DFT results

the gas-phase dissociative ionization e⁻ + GaF3 → GaF2 + F⁺ + 2 e⁻
functional: B2GP-PLYP-D3(BJ)//ωB97X-D3(BJ)
remark: not checked against measurements
thermochemical threshold at 0 K: 22.51 eV

gas-phase dissociative ionization e⁻ + SnH2(thf) → SnH2 + THF⁺ + 2 e⁻, thf: tetrahydrofuran
functional: CCSD(T)//ωB97X-D3(BJ)
remark: not checked against measurements
thermochemical threshold at 0 K: 10.15 eV

the gas-phase dissociative ionization e⁻ + BrF4 → BrF3⁺ + F + 2 e⁻
functional: ωB97M-V//ωB97X-D3(BJ)
remark: not checked against measurements
thermochemical threshold at 0 K: 13.06 eV

gas-phase dissociative ionization e⁻ + RhCp(CO)(SMe2) → RhCp(SMe2) + CO⁺ + 2 e⁻
functional: ωB97M-V//ωB97X-D3(BJ)
remark: not checked against measurements; a ground state's spin is unsure
thermochemical threshold at 0 K: 16.35 eV

gas-phase dissociative ionization e⁻ + tBuCOOH → (CH3)2CC(O)OH⁺ (rearranged) + CH3 + 2 e⁻, parent molecule: pivalic acid
functional: r²SCAN-D4//ωB97X-D3(BJ)
thermochemical threshold at 0 K: 10.13 eV

gas-phase dissociative electron attachment e⁻ + SiH2(OtBu) → SiH2 + OtBu⁻
functional: ωB97M-V//ωB97X-D3(BJ)
remark: not checked against measurements
thermochemical threshold at 0 K: 1.86 eV

gas-phase dissociative electron attachment e⁻ + AlCl2(hfac) → AlCl2 + hfac⁻, hfac: hexafluoroacetylacetonato
functional: r²SCAN-D4//ωB97X-D3(BJ)
remark: not checked against measurements
thermochemical threshold at 0 K: 1.78 eV

gas-phase dissociative ionization e⁻ + TiCl3(acac) → TiCl3 + acac⁺ (rearranged) + 2 e⁻, acac: acetylacetonato
functional: PBE0-D3(BJ)//ωB97X-D3(BJ)
remark: not checked against measurements
thermochemical threshold at 0 K: 12.11 eV